First-principles data

RPBE//r2SCAN+rVV10 run on amorphous SiO2 with 4.1 F per nm², etch step (*O)SiF3 + Cl2(g) → *OCl + SiClF3(g) (Cl2 breaking the last Si-O back bond; once the site has reacted with 2 HF), at a site where one Si atom starts bonded to F at 1.56, F at 1.57, F at 1.57, O at 1.60 Å, 1.45 nm² cell (remark: r2SCAN+rVV10 missed its lab check on barriers; a lower path may exist; one patch of a glass that a learned potential made; one site of one small amorphous model; the surface is metastable, as it has a lower form) finished: activation barrier (from the adsorbed state) = 2.95 eV, transition-state energy (relative to the separated reactants) = 3.18 eV, reverse barrier (from the adsorbed products) = 1.55 eV, overall barrier (largest rise from any state to a later one, desorption included) = 3.18 eV
rev-vdW-DF2//r2SCAN+rVV10 run on 2×1-reconstructed clean Ge(001), reaction Si3H8(g) → Si3H7* + H* (dissociative adsorption) at neighbouring atoms of two dimers in one row (bare Ge and bare Ge), surface cell area 2.56 nm² (remark: r2SCAN+rVV10 missed its lab check on barriers) finished: activation barrier (from the adsorbed state) = 0.47 eV, transition-state energy (relative to the separated reactants) = -0.12 eV, reverse barrier = 1.26 eV, overall barrier (largest rise from any state to a later one) = 0.47 eV